Computed values

At the DFT (PBE) level, fcc Co shows an a of 3.518 Å. Experimentally, it has a = 3.55 Å (fcc (β), 293 K).